Computed values

SrTa2S5O in Cm (-1% uniaxial strain along [001]) was studied in r²SCAN, where its largest S–ligand distance in the first coordination shell equals 2.508 Å and its average transverse strain equals 0.242 %. Within r²SCAN, orthorhombic InS in Pnnm, no. 58 is found to have a largest S–ligand distance in the first coordination shell of 2.558 Å. monoclinic ordered Hf0.5Zr0.5S1.5Te0.5 in Cm, no. 8 (-1.5% biaxial strain in the (100) plane) was studied in r²SCAN+D3(BJ), where its largest S–ligand distance in the first coordination shell equals 2.568 Å and its relative change in the (100) interplanar spacing equals 0.650 %. Within r²SCAN, orthorhombic CaS3 in Aea2, no. 41 is found to have a largest S–ligand distance in the first coordination shell of 2.072 Å. monoclinic Cu2SiS3 (+1.2% uniaxial strain along [001]) was studied in r²SCAN, where its largest S–ligand distance in the first coordination shell equals 2.326 Å and its average transverse strain equals -0.348 %. ottemannite (Sn2S3) (+1% uniaxial strain along [010]) was studied in HSE06, where its largest S–ligand distance in the first coordination shell equals 2.686 Å and its average transverse strain equals -0.540 %. orthorhombic ordered Hg0.5Zn0.5S0.5Te0.5 in I2_12_12_1, no. 24 (-0.75% uniaxial strain along [001]) was studied in r²SCAN, where its largest S–ligand distance in the first coordination shell equals 2.608 Å and its average transverse strain equals 0.299 %. Within PBEsol, orthorhombic SnS in Pnma, no. 62 (+1.2% uniaxial strain along [001]) is found to have a largest S–ligand distance in the first coordination shell of 2.666 Å and an average transverse strain of -0.352 %. Within r²SCAN+D3(BJ), monoclinic Sn3S2Se4 in Cm, no. 8 (+1% biaxial strain in the (001) plane) is found to have a largest S–ligand distance in the first coordination shell of 2.621 Å and a relative change in the (001) interplanar spacing of -0.752 %. Within PBEsol, NbAsS in Immm (+3% uniaxial strain along [001]) is found to have a largest S–ligand distance in the first coordination shell of 2.645 Å and an average transverse strain of -0.969 %. orthorhombic In2BiSbS6 in Pmn2_1, no. 31 (+0.75% biaxial strain in the (100) plane) was studied in HSE06, where its largest S–ligand distance in the first coordination shell equals 3.178 Å and its relative change in the (100) interplanar spacing equals -0.332 %. SeS in P1 (+1.5% biaxial strain in the (010) plane) was studied in HSE06+D3, where its largest S–ligand distance in the first coordination shell equals 2.214 Å and its relative change in the (010) interplanar spacing equals -1.474 %. Within HSE06, Au2ZnSiS4 in Pmn21 (-2.4% biaxial strain in the (001) plane) is found to have a largest S–ligand distance in the first coordination shell of 2.512 Å. triclinic KSnS3 in P-1, no. 2 (-4.5% biaxial strain in the (001) plane) was studied in r²SCAN, where its largest S–ligand distance in the first coordination shell equals 2.543 Å and its relative change in the (001) interplanar spacing equals 4.709 %. Ag2AlAsS4 in P1 (+0.8% biaxial strain in the (001) plane) was studied in PBEsol, where its largest S–ligand distance in the first coordination shell equals 2.656 Å and its relative change in the (001) interplanar spacing equals -0.892 %. orthorhombic S in Cmcm, no. 63 was studied in HSE06+D3, where its largest S–ligand distance in the first coordination shell equals 1.862 Å. Within r²SCAN, PbS in P21/m (at 1.5 GPa) is found to have a largest S–ligand distance in the first coordination shell of 3.221 Å and a ΔV/V0 of -5.720 %. BiTeS in C2/m (+2.4% uniaxial strain along [010]) was studied in PBEsol (remark: doubtful), where its largest S–ligand distance in the first coordination shell equals 2.992 Å. monoclinic RbHS in P2_1/m, no. 11 (-1.5% biaxial strain in the (010) plane) was studied in r²SCAN, where its largest S–ligand distance in the first coordination shell equals 1.344 Å. Pb4Se2STe in Cm (-1% uniaxial strain along [001]) was studied in HSE06, where its largest S–ligand distance in the first coordination shell equals 3.063 Å. In2TeS in Pmn21 was studied in r²SCAN, where its largest S–ligand distance in the first coordination shell equals 2.605 Å. triclinic MgGaAlSeS2Te in P1, no. 1 (-0.8% biaxial strain in the (001) plane) was studied in r²SCAN, where its largest S–ligand distance in the first coordination shell equals 2.479 Å and its relative change in the (001) interplanar spacing equals 0.992 %. Mo3S3Se2Te in Cm (+1.5% biaxial strain in the (001) plane) was studied in r²SCAN+D3(BJ), where its largest S–ligand distance in the first coordination shell equals 2.428 Å and its relative change in the (001) interplanar spacing equals -0.949 %. Within r²SCAN, In2S3 in C2/m (+1% biaxial strain in the (001) plane) is found to have a largest S–ligand distance in the first coordination shell of 2.817 Å and a relative change in the (001) interplanar spacing of -0.524 %. Within r²SCAN, orthorhombic Cu2SnS3 in Imm2, no. 44 is found to have a largest S–ligand distance in the first coordination shell of 2.513 Å. Within HSE06, monoclinic ordered Cd0.75Zn0.25S0.75Te0.25 in Pm, no. 6 (+0.5% biaxial strain in the (010) plane) is found to have a largest S–ligand distance in the first coordination shell of 2.578 Å and a relative change in the (010) interplanar spacing of -0.479 %. Within r²SCAN, MgIn2SeS3 in P1 (+2.4% uniaxial strain along [100]) is found to have a largest S–ligand distance in the first coordination shell of 2.489 Å and an average transverse strain of -0.850 %. Within r²SCAN, orthorhombic Ag3PS4 in Pmn2_1, no. 31 (+1% biaxial strain in the (100) plane) is found to have a largest S–ligand distance in the first coordination shell of 2.073 Å and a relative change in the (100) interplanar spacing of -1.108 %. Within HSE06+D3, monoclinic HfS3 in P2_1/m, no. 11 (+3% uniaxial strain along [100]) is found to have a largest S–ligand distance in the first coordination shell of 2.754 Å and an average transverse strain of -0.389 %. Within r²SCAN+D3(BJ), monoclinic ordered In0.5Ga0.5S0.25Se0.75 in Pm, no. 6 (-3% biaxial strain in the (001) plane) is found to have a largest S–ligand distance in the first coordination shell of 2.538 Å and a relative change in the (001) interplanar spacing of 1.825 %. Within r²SCAN, orthorhombic PbCd2S3 in Imm2, no. 44 (+3% uniaxial strain along [001]) is found to have a largest S–ligand distance in the first coordination shell of 2.807 Å and an average transverse strain of -1.307 %. Within HSE06, monoclinic Ag6AsPS8 in Pm, no. 6 (-1.6% uniaxial strain along [100]) is found to have a largest S–ligand distance in the first coordination shell of 2.594 Å and an average transverse strain of 0.526 %.